When the vapor-phase conversion of PtF6 and BCl3 into PtClF5 and BCl2F by exchange of ligands is calculated with r2SCAN-D4//ωB97X-D3(BJ) (remark: not checked against measurements; strong spin-orbit coupling is left out), the enthalpy change of the reaction at 298 K is -132.2 kJ/mol.

When the gas-phase protolysis Pt(CH3)2(NH2)Cp + NH3 → Pt(CH3)(NH2)2Cp + CH4 is calculated with ωB97M-V//ωB97X-D3(BJ) (remark: this method missed its lab check on transition metals' reaction enthalpies), the enthalpy change of the reaction at 298 K is 31.5 kJ/mol, the Gibbs free energy of reaction at 100 °C and 1 bar is 37.6 kJ/mol, the Gibbs free energy of reaction at 200 °C and 1 bar is 38.9 kJ/mol, the Gibbs free energy of reaction at 300 °C and 1 bar is 40.3 kJ/mol and the Gibbs free energy of reaction at 400 °C and 1 bar is 41.6 kJ/mol.

When the gas-phase reaction Si(CH3)3(NHSi(CH3)3) + Si(NH2)(OSiH3)3 → Si(CH3)3(NH2) + Si(CH3)3(NHSi(OSiH3)3) (second reactant: a molecular model of an amino group on oxide; surface modeled: silicon oxynitride) is calculated with PBE0-D3(BJ)//ωB97X-D3(BJ) (remark: not checked against measurements), the enthalpy change of the reaction at 298 K is -7.1 kJ/mol.

We ran r2SCAN-D4//ωB97X-D3(BJ) on the silylation channel of the gas-phase SiF4 + Si2Cl6 reaction leading to SiCl3SiF3 + SiCl3F (remark: not checked against measurements) and found that its enthalpy change of the reaction at 298 K is 22.0 kJ/mol.

We ran r2SCAN-D4//ωB97X-D3(BJ) on the gas-phase ligand exchange ReCl5 + Al(CH3)3 → Re(CH3)Cl4 + Al(CH3)2Cl (remark: not checked against measurements; strong spin-orbit coupling is left out) and found that its enthalpy change of the reaction at 298 K is -108.5 kJ/mol.

When Pt(CH3O)F5 + CH3OH → Pt(CH3O)2F4 + HF (gas-phase protonolysis) is calculated with ωB97M-V//ωB97X-D3(BJ) (remark: this method missed its lab check on transition metals' reaction enthalpies; a species has a lower, rearranged form; strong spin-orbit coupling is left out), the enthalpy change of the reaction at 298 K is -117.8 kJ/mol, the Gibbs free energy of reaction at 100 °C and 1 bar is -105.3 kJ/mol, the Gibbs free energy of reaction at 200 °C and 1 bar is -102.3 kJ/mol, the Gibbs free energy of reaction at 300 °C and 1 bar is -99.6 kJ/mol and the Gibbs free energy of reaction at 400 °C and 1 bar is -97.0 kJ/mol.

We ran r2SCAN-D4//ωB97X-D3(BJ) on SiBr2(OH)2 + H2O → SiBr(OH)3 + HBr (gas-phase protonolysis) and found that its enthalpy change of the reaction at 298 K is -28.2 kJ/mol.

We ran ωB97M-V//ωB97X-D3(BJ) on the gas-phase ligand exchange TaH2(CH3O)3 + BH3 → TaH3(CH3O)2 + BH2OCH3 (remark: not checked against measurements) and found that its enthalpy change of the reaction at 298 K is -16.7 kJ/mol, its Gibbs free energy of reaction at 100 °C and 1 bar is -24.5 kJ/mol, its Gibbs free energy of reaction at 200 °C and 1 bar is -26.7 kJ/mol, its Gibbs free energy of reaction at 300 °C and 1 bar is -28.7 kJ/mol and its Gibbs free energy of reaction at 400 °C and 1 bar is -30.8 kJ/mol.

We ran ωB97M-V//ωB97X-D3(BJ) on the vapor-phase conversion of Ni(CH2CHCH2)2 and SiCl(CH3)3 into Ni(CH2CHCH2)Cl and Si(CH2CHCH2)(CH3)3 by exchange of ligands (remark: not checked against measurements) and found that its enthalpy change of the reaction at 298 K is 83.6 kJ/mol, its Gibbs free energy of reaction at 100 °C and 1 bar is 66.6 kJ/mol, its Gibbs free energy of reaction at 200 °C and 1 bar is 63.0 kJ/mol, its Gibbs free energy of reaction at 300 °C and 1 bar is 59.6 kJ/mol and its Gibbs free energy of reaction at 400 °C and 1 bar is 56.4 kJ/mol.

When the gas-phase ligand exchange Hf(CH3O)2(CH3)2 + Al(CH3)3 → Hf(CH3O)(CH3)3 + Al(CH3O)(CH3)2 is calculated with ωB97M-V//ωB97X-D3(BJ) (remark: not checked against measurements), the enthalpy change of the reaction at 298 K is 47.9 kJ/mol, the Gibbs free energy of reaction at 100 °C and 1 bar is 45.2 kJ/mol, the Gibbs free energy of reaction at 200 °C and 1 bar is 44.2 kJ/mol, the Gibbs free energy of reaction at 300 °C and 1 bar is 43.1 kJ/mol and the Gibbs free energy of reaction at 400 °C and 1 bar is 42.0 kJ/mol.

We ran ωB97M-V//ωB97X-D3(BJ) on the vapor-phase conversion of WO2Cl2 and BBr3 into WO2BrCl and BBr2Cl by exchange of ligands (remark: not checked against measurements) and found that its enthalpy change of the reaction at 298 K is -13.5 kJ/mol, its Gibbs free energy of reaction at 100 °C and 1 bar is -18.7 kJ/mol, its Gibbs free energy of reaction at 200 °C and 1 bar is -20.1 kJ/mol, its Gibbs free energy of reaction at 300 °C and 1 bar is -21.5 kJ/mol and its Gibbs free energy of reaction at 400 °C and 1 bar is -22.8 kJ/mol.

We ran PW6B95-D3(BJ)//ωB97X-D3(BJ) on the gas-phase protolysis Ti(CH3)2Cp2 + HCOOH → Ti(HCOO)(CH3)2Cp + CpH (remark: the same calculation in ωB97M-V missed its lab check on transition metals' reaction enthalpies) and found that its enthalpy change of the reaction at 298 K is 10.0 kJ/mol.

When the gas-phase insertion SiH2I2 + SiHCl → SiH2ClSiHI2 is calculated with PBE0-D3(BJ)//ωB97X-D3(BJ), the enthalpy change of the reaction at 298 K is -211.7 kJ/mol.

We ran PW6B95-D3(BJ)//ωB97X-D3(BJ) on the gas-phase protolysis Sn(N(CH3)2)4 + HCOOH → Sn(N(CH3)2)3(HCOO) + HN(CH3)2 and found that its enthalpy change of the reaction at 298 K is -64.9 kJ/mol.

When the vapor-phase conversion of Mo(CH3)3Cl2 and Al(CH3)3 into Mo(CH3)4Cl and Al(CH3)2Cl by exchange of ligands is calculated with PBE0-D3(BJ)//ωB97X-D3(BJ) (remark: not checked against measurements), the enthalpy change of the reaction at 298 K is -26.5 kJ/mol.

We ran PW6B95-D3(BJ)//ωB97X-D3(BJ) on the homogeneous gas reaction Al(C2H5)3 + NH2 → Al(CH3CH)(C2H5)2 + NH3 (abstraction route) and found that its enthalpy change of the reaction at 298 K is -62.9 kJ/mol.

When the vapor-phase conversion of MoOF4 and Al(C2H5)3 into MoO(C2H5)F3 and Al(C2H5)2F by exchange of ligands is calculated with ωB97M-V//ωB97X-D3(BJ) (remark: not checked against measurements), the enthalpy change of the reaction at 298 K is -100.5 kJ/mol, the Gibbs free energy of reaction at 100 °C and 1 bar is -106.7 kJ/mol, the Gibbs free energy of reaction at 200 °C and 1 bar is -108.7 kJ/mol, the Gibbs free energy of reaction at 300 °C and 1 bar is -110.7 kJ/mol and the Gibbs free energy of reaction at 400 °C and 1 bar is -112.8 kJ/mol.

We ran PBE0-D3(BJ)//ωB97X-D3(BJ) on the gas-phase insertion GeCl4 + SiHCl → GeCl3SiHCl2 and found that its enthalpy change of the reaction at 298 K is -251.7 kJ/mol.

We ran r2SCAN-D4//ωB97X-D3(BJ) on the gas-phase abstraction Rh(acac)(cod) + CH3 → Rh(cyclo[CH2CH2CHCHCH2CHCHCH])(acac) + CH4 (acac: acetylacetonate, cod: 1,5-cyclooctadiene) (remark: the same calculation in ωB97M-V missed its lab check on transition metals' reaction enthalpies) and found that its enthalpy change of the reaction at 298 K is -67.1 kJ/mol.

We ran r2SCAN-D4//ωB97X-D3(BJ) on SnH3Cl + H2 → SnH4 + HCl (gas-phase protonolysis) and found that its enthalpy change of the reaction at 298 K is 76.6 kJ/mol.

We ran PBE0-D3(BJ)//ωB97X-D3(BJ) on the gas-phase oxygen atom transfer (OAT) reaction of Ir(CH2CHCH2)(CO)2 with N2O forming IrO(CH2CHCH2)(CO)2 and N2 (remark: the same calculation in ωB97M-V missed its lab check on transition metals' reaction enthalpies) and found that its enthalpy change of the reaction at 298 K is -21.7 kJ/mol.

When the gas-phase insertion Ta(CH3)3Cl2 + SiF2 → Ta(SiClF2)(CH3)3Cl is calculated with PW6B95-D3(BJ)//ωB97X-D3(BJ) (remark: the same calculation in ωB97M-V missed its lab check on transition metals' reaction enthalpies), the enthalpy change of the reaction at 298 K is -75.3 kJ/mol.

When SiF4 + PH3 → PH2SiF3 + HF (gas-phase protonolysis) is calculated with r2SCAN-D4//ωB97X-D3(BJ), the enthalpy change of the reaction at 298 K is 130.7 kJ/mol.

We ran PW6B95-D3(BJ)//ωB97X-D3(BJ) on the gas-phase abstraction SiH(N(CH3)2)3 + O → Si(N(CH3)2)3 + OH and found that its enthalpy change of the reaction at 298 K is -39.2 kJ/mol.